DFT results

With HSE06 hybrid DFT, we obtain for MnGeO4 (#109) (remark: with a line 85% as strong at 357 cm⁻¹) a HSE06 frequency of the most intense IR mode of 548 cm-1.